{"compound": "Ta3CrAl2C2", "space_group": "P3m1", "method": "HISS", "bulk modulus [GPa]": 214}